RPBE//rev-vdW-DF2 gives the reaction Ru(EtCp)2* → Ru(cyclo[C(CHCH3)CHCHCHCH])(EtCp)* + H* on Ru(0001) precovered with 10.1 H per nm² (in-plane cell area 1.59 nm²) (remark: the search may have missed a lower arrangement of the layer; any barrier to entering the layer is left out) an energy of the transition state relative to the gas-phase reactant of 1.64 eV.
r²SCAN gives an extra Li atom in fluorosilicate glass (SiOF) with 7% F (Fermi level at mid-gap) (remark: not checked against measurements; the glass is a bond-switching model) a most stable charge state of 1 e.
RPBE//rev-vdW-DF2 predicts that CH3C(C)CH* → CH2C(C)CH* + H* on the N-terminated ε-TaN(10-11) surface has an activation barrier from the adsorbed reactant of 1.44 eV.
r²SCAN+rVV10 predicts that tetragonal (P42/nmc) HfO2 co-doped with 12.5 at.% Y and 12.5 at.% Ta (cation basis) (fully relaxed, single Hf24Y4Ta4O64 SQS) (remark: not checked against measurements; the tetragonal cell is distorted, and is tetragonal only on average) has a mean optical permittivity of 4.76.
r²SCAN with HSE06 band edges predicts that Ba at the Si position in alpha-Si3N4 (P31c) (Wyckoff position 6c, coordinated by 4 N at an average distance of 1.74 Å, most favourable growth conditions, Δμ_Ba = -2.52 eV and Δμ_Si = -1.6 eV relative to the elemental phases) (remark: not converged with the cell's size; not checked against measurements) has a formation energy with Fermi level at valence band top (charge 0) of 7.03 eV and a formation energy with Fermi level at valence band top (charge -2) of 12.52 eV.
ωB97M-V/SMD//B3LYP-D4 predicts that the aqueous cleavage of the Hf-N bond of Hf(NH2)3-NHHf(NH2)3 (a cluster model of a nitrogen-rich nitride of Hf) by H3PO4 (3 additional explicit H₂O, etchant at 1 mol L⁻¹, path starting with binding of the new group at the metal center) (remark: this method missed its lab check; includes the metal's uptake of water; the metal may hold too few waters; forms with a further bridge, which can be much lower, were left out) has an electronic energy of the third intermediate relative to the separated reactants (with the bond whole and a new group other than water on the metal) of -749.3 kJ/mol, an electronic energy of the fourth transition state relative to the separated reactants (H transfer) of -705.8 kJ/mol, an electronic energy of the fourth intermediate relative to the separated reactants (with the bond whole and a new group other than water on the metal) of -722.1 kJ/mol, an electronic energy of the fifth transition state relative to the separated reactants (Hf-N breaks) of -662.1 kJ/mol and an electronic energy of the product complex relative to the separated reactants of -696.3 kJ/mol.
RPBE//r²SCAN+rVV10 predicts that the etch step NF3(g) → F (on 3 W) + NF2 (on 1 W) (NF3 breaking its N-F bond) on bare WC(0001), ending in W (surface area of 0.88 nm² per cell) (remark: not checked against measurements) has an adsorption energy before reaction (negative if bound) of 0.15 eV and a reaction energy (from the separated reactants to the product) of -3.00 eV.
transition-state theory on RPBE//r²SCAN+rVV10 predicts that the reaction SiH2Cl2(g) → SiH2Cl* + Cl* (dissociative adsorption) at the two atoms of one dimer (bare Si and bare Si) on otherwise hydrogen-terminated silicon (001)-(2×1) with one germanium atom in the nearest equivalent top site not bonded to the reaction site (A = 2.36 nm² per surface cell) (remark: r2SCAN+rVV10 missed its lab check on barriers) has a log10 of the rate of crossing the barrier in s⁻¹ (from the gas at 1 Torr, per free site, 400 °C) of -0.8, a log10 of the rate of crossing the barrier in s⁻¹ (from the gas at 1 Torr, per free site, 600 °C) of -0.3, a log10 of the rate of crossing the barrier in s⁻¹ (from the gas at 1 Torr, per free site, 800 °C) of 0.1 and a log10 of the rate of crossing the barrier in s⁻¹ (from the gas at 1 Torr, per free site, 1000 °C) of 0.4.
LAK + defect scattering theory gives Ru at the Ni position in NiSi (Pnma) (remark: not checked against measurements) a residual resistivity in the dilute limit (averaged over directions) of 10.2 μΩ cm per at.%.
HSE gives an O vacancy holding one H in amorphous InGaZnO4 (mean over 3 sites with 1 Ga + 2 Zn around the site) (remark: a learned potential made the glass; not checked against measurements; leaves out levels buried in the valence band; some of its traps are shallow in r2SCAN, and may ionise in a larger cell) a filled Kohn-Sham defect level relative to the conduction band minimum (charge -1) of -0.91 eV.
transition-state theory on ωB97M-V//PBE0-D3(BJ) predicts that the gas-phase reaction Sn(OEt)4 + H2S → Sn(OEt)3(SH) + EtOH (remark: not checked against measurements; the barrier from the reactants' complex may be much higher) has a log10 of the rate per molecule in s⁻¹ under 100 Pa of the co-reactant (200 °C) of 0.9, a log10 of the rate per molecule in s⁻¹ under 100 Pa of the co-reactant (300 °C) of 1.1 and a log10 of the rate per molecule in s⁻¹ under 100 Pa of the co-reactant (400 °C) of 1.3.
ωB97M-V/SMD//B3LYP-D4 predicts that the intermediate in the aqueous cleavage of the Si-C bond of Si(OH)3-C≡CH (a cluster model of a low-k film, as made or after a plasma) by water (3 further explicit waters, in pure water, associative path; at this point: adduct) has a Si-C Wiberg bond order (bond to the leaving group) of 0.65, an intrinsic atomic orbital charge on the central Si of 1.76 e and an intrinsic atomic orbital charge on the leaving C of -0.45 e.
HSE gives an O atom (bonded to 2 Al at 1.78 to 1.89 Å and 1 Ga at 1.90 Å; 1.4 Å into the amorphous Al2O3 from the interface) in a stack of amorphous Al2O3 on amorphous InGa3Zn2O8 (remark: one small model of the interface) an intrinsic-atomic-orbital (IAO) charge of O (ground state) of -0.85 e.
harmonic transition-state theory on optB88-vdW//rev-vdW-DF2 gives the reaction CH3O* → HCHO* + H* on Co(0001) (remark: the same calculation in rev-vdW-DF2 missed its lab check on barriers) a log10 of the forward rate constant in s⁻¹ (200 °C) of 3.7, a log10 of the forward rate constant in s⁻¹ (300 °C) of 5.3, a log10 of the forward rate constant in s⁻¹ (400 °C) of 6.5 and a log10 of the backward rate constant in s⁻¹ (300 °C, per site at unit coverages) of 8.6.
HSE gives Sr4Bi3 (I-43d) (cell and coordinates from the r²SCAN meta-GGA) (remark: without dispersion, so weakly bound layers or chains may lie too far apart) a mean Fermi velocity of 2.78 ×10⁵ m/s.
DD-PBE0 on HSE06 geometries gives Sc at an interstitial site in Si (charge +2, spin 1/2, about C3v symmetry, nucleus: Si with 4 Si at 2.35 to 2.47 Å and 1 Sc at 2.77 Å, 2.77 Å from the atom with the most spin, mean of 3 alike) a net spin on the atom (in its Voronoi cell) of 0.025 electrons.
r²SCAN+rVV10 gives tetrakis(tert-butoxo)hafnium adsorbed on monoclinic ZrO2(-111), hydroxylated (4.5 bridging OH per nm²) (A = 1.33 nm² per cell) (remark: includes a rearrangement of the surface) a change in the cell's dipole moment on adsorption (positive if its positive end points outward) of 0.06 e Å, a zero-point correction to the adsorption energy of 0.12 eV and a harmonic entropy of adsorption (250 °C, 1 bar) of -322 J/(mol K).
r²SCAN predicts that an O atom (bonded to 2 In and 1 Ga; 2.68 Å from the defect) at interstitial H (charge -1; as H on metal; nearest metals In at 1.9 Å, In at 2.0 Å, Ga at 2.8 Å, In at 3.0 Å and In at 3.1 Å) in a-InGaZnO (In:Ga:Zn = 4:1:1) (remark: such values missed their lab check; a learned potential made the glass; usually not the lowest form at this charge) has a quadrupole coupling C_Q of ¹⁷O of 5.01 MHz and a field-gradient asymmetry η of 0.64.
RPBE//rev-vdW-DF2 gives NH3 adsorbed on Mo(110) precovered with 1.8 CH2CHCH2 per nm² (1.12 nm² cell) (remark: the same calculation in rev-vdW-DF2 missed its lab check on clean surfaces) an adsorption energy (negative if bound) of -0.46 eV and a change in adsorption energy from the clean surface (positive if weaker) of 0.21 eV.
r²SCAN+rVV10 gives the reaction O-HfI3* + NH3 → O-HfI2(NH2)* + HI (co-reactant's ligand exchange; following O-H* + HfI4 → O-HfI3* + HI; the grafted Hf is bonded to one O and one OH of the surface) on OH-terminated α-cristobalite SiO2(101), 4.9 single SiOH/nm² (A = 1.63 nm² per surface cell) a zero-point correction to the activation barrier (from the adsorbed state) of -0.29 eV, a zero-point correction to the transition-state energy (relative to the separated reactants) of -0.16 eV, a zero-point correction to the adsorption energy before reaction of 0.13 eV and a zero-point correction to the reaction energy (from the separated reactants to the separated products) of -0.11 eV.
ωB97M-V//ωB97X-D3(BJ) gives the gas-phase dissociative ionization e⁻ + GeH3(tBu) → GeH2(tBu)⁺ + H + 2 e⁻ (remark: not checked against measurements) a thermochemical threshold energy at 0 K of 10.50 eV.
ωB97M-V/SMD//B3LYP-D4 with 12 explicit outer waters gives the aqueous-phase conversion of [Sn(OH)6]²⁻ to [Sn(C3H2O4)(OH)4]²⁻ with uptake of one C3H4O4 and release of 2 H2O (ligand, in any protonation state: malonate) (remark: not checked against measurements, and ωB97M-V/SMD's mean absolute error on binding constants is 1.8 log units) a log10 of the equilibrium constant at 25 °C of 10.8 and a standard Gibbs energy of reaction at 25 °C of -61.4 kJ/mol.
r²SCAN+rVV10//rev-vdW-DF2 gives Cu(hfac)2 adsorbed on Al-terminated θ-CuAl2(001) precovered with 3.8 CH3 per nm² (1.83 nm² cell, hfac: hexafluoroacetylacetonate) (remark: the same calculation in rev-vdW-DF2 missed its lab check on clean surfaces; the surface itself rearranges; it may split as it lands; the search may have missed a lower arrangement of the layer; it binds differently on the clean surface) a change in adsorption energy from the clean surface (positive if weaker) of 0.21 eV.
DD-PBE0 predicts that interstitial O in a non-crystalline In-Ga-Zn mixed oxide (In:Ga:Zn = 2:1:1 by moles of metal) (at a site where it rests at charge 0 as a peroxide ion, with O bonded to In at 2.18 Å, Ga at 2.19 Å, In at 2.24 Å, and O bonded to In at 2.11 Å, Fermi level at the conduction band minimum, against ½O2) (remark: a learned potential made the glass; not checked against measurements, and a related check on crystals missed; one site in one model) has a formation energy (charge 0) of 0.87 eV and a formation energy (charge -2) of -1.44 eV.